| Crystal | Symmetry | Case | Method | Cell volume per atom [Å^3/atom] |
|---|---|---|---|---|
| Sn2S3Se | P3m1 | +1.5% biaxial strain parallel to (11-20) | PBE+D3(BJ) | 24.0 |